When the Ag3Cd2BiO6 (010) surface in C2/m (5.1 Å film) is calculated with WC, the conduction band minimum below the vacuum level is 5.1 eV. When a (100) slab of ordered Sc0.2In0.8N (about 7 Å thick ({310} on the underlying cubic axes), with Y for the outermost In) is calculated with DFT (PBEsol), the conduction band minimum below the vacuum level is 3.0 eV. When the BaI4 (100) surface in P-1 (11.5 Å film) is calculated with HLE17, the conduction band minimum below the vacuum level is 5.8 eV. When an atomically thin sheet of Sb6S4Te5 in Cm (1 layer) is calculated with r2SCAN+D3(BJ) (remark: doubtful), the conduction band minimum below the vacuum level is 4.3 eV. We ran HSE06 hybrid DFT on the lanthanum diselenide (100) surface in Immm (4.3 Å film) and found that its conduction band minimum below the vacuum level is 3.0 eV. We ran rev-vdW-DF2 on an atomically thin sheet of WMoS3Se (remark: doubtful) and found that its conduction band minimum below the vacuum level is 4.0 eV. We ran HSE06 hybrid DFT on the CdHg3S2Te2 (11-20) surface in R3m (8.7 Å film) and found that its conduction band minimum below the vacuum level is 4.2 eV. When the (100) surface of Na2InGaSe4 in I-4 (13.4 Å film) is calculated with HSEsol, the conduction band minimum below the vacuum level is 3.9 eV. When an atomically thin sheet of SnGeS3 in P21/c (1 layer) is calculated with r2SCAN+rVV10, the conduction band minimum below the vacuum level is 3.6 eV. When an atomically thin sheet of TlCl2Br in Cm (2 layers) is calculated with vdW-DF-cx (remark: doubtful), the conduction band minimum below the vacuum level is 5.3 eV. When the MgBiO3 (11-20) surface in R-3 (8.4 Å film) is calculated with MS0, the conduction band minimum below the vacuum level is 4.7 eV. We ran DFT-LDA on the NaGeP (11-20) surface in P63mc (3.6 Å film) and found that its conduction band minimum below the vacuum level is 2.9 eV. We ran WC on the PbTi2O5 (100) surface in Pmmn (9.3 Å film) and found that its conduction band minimum below the vacuum level is 2.7 eV. When the Ni2PtF8 (001) surface in C2/m (8.3 Å film) is calculated with HSE06 hybrid DFT (remark: not the ground state), the conduction band minimum below the vacuum level is 4.8 eV. When the LaYCrN4 (100) surface in P21/m (10.5 Å film) is calculated with HSE06 hybrid DFT, the conduction band minimum below the vacuum level is 3.7 eV. When an atomically thin sheet of Sn3Te2S4 is calculated with DFT (PBEsol), the conduction band minimum below the vacuum level is 5.2 eV. We ran WC on the ScInZnSe3 (001) surface in P21/m (9.7 Å film) and found that its conduction band minimum below the vacuum level is 3.9 eV. When an atomically thin sheet of KSnFBr2 in P21/m (2 layers) is calculated with HSE06+D3, the conduction band minimum below the vacuum level is 2.6 eV. When the (100) surface of SrTeO4 in Pbcn (8.4 Å film) is calculated with HSE06 hybrid DFT, the conduction band minimum below the vacuum level is 4.4 eV. We ran HSE06 hybrid DFT on a (11-20) slab of Ga4BP4Sb (about 8 Å thick (on the ordered crystal's own axes), with N for the outermost P) and found that its conduction band minimum below the vacuum level is 3.9 eV. When the MoSi2O6 (001) surface in C2/c (7.3 Å film) is calculated with DFT (PBEsol), the conduction band minimum below the vacuum level is 5.8 eV. When the (001) surface of SnGe2 in Imma (12.0 Å film, hydrogen-capped) is calculated with HSE06 hybrid DFT, the conduction band minimum below the vacuum level is 3.8 eV. We ran HSE06 hybrid DFT on the CaRu2O6 (11-20) surface in P-31m (5.2 Å film) and found that its conduction band minimum below the vacuum level is 4.6 eV. We ran r2SCAN meta-GGA on the Ge3SSeTe (010) surface in Cm (7.9 Å film) and found that its conduction band minimum below the vacuum level is 4.0 eV. We ran SCAN+rVV10 on the InAlAsSb (110) surface in Pmn21 (11.2 Å film) and found that its conduction band minimum below the vacuum level is 3.9 eV. We ran r2SCAN+D4 on the SrHOCl (11-20) surface in P63mc (4.1 Å film) and found that its conduction band minimum below the vacuum level is 1.5 eV. When the MgZn3Se3Te (11-20) surface in R3m (10.3 Å film) is calculated with DFT-LDA, the conduction band minimum below the vacuum level is 4.0 eV. We ran rVV10 on an atomically thin sheet of CaSn2S5 in Pmmn (2 layers) and found that its conduction band minimum below the vacuum level is 5.3 eV. We ran HISS on the (100) surface of CaPtH4 in Immm (11.6 Å film) and found that its conduction band minimum below the vacuum level is 3.5 eV. We ran HISS on the point defect Va(F)^{0} (next to 1 Ni) in a sheet of NiBi2F8 (33-atom cell) (remark: doubtful) and found that its conduction band minimum below the vacuum level is 3.9 eV. When the (010) surface of Pb4SnSe2Te3 in Imm2 (12.6 Å film) is calculated with DFT-LDA (remark: doubtful: the k-points may have missed a band edge, or a crossing of bands), the conduction band minimum below the vacuum level is 3.8 eV. When the Cd4ZnSeTe4 (11-20) surface in R3m (8.9 Å film) is calculated with DFT-LDA, the conduction band minimum below the vacuum level is 4.1 eV.